Calculated properties

| Formula | System | Functional | Remark | E_seg,min (from a substitutional site in bulk WSi₂, negative if bound) [eV] |
|---|---|---|---|---|
| S on the Si site at the coincidence interface between tetragonal WSi₂(110) and Ti-terminated TiN(111) | 1 solute per 0.71 nm², 4:9 surface unit cell match, twist angle 0.2°, TiN strain 1.2% and 0.4% | DFT (r2SCAN) | not checked against measurements; an idealized interface, with no sites tried inside the TiN | -1.59 |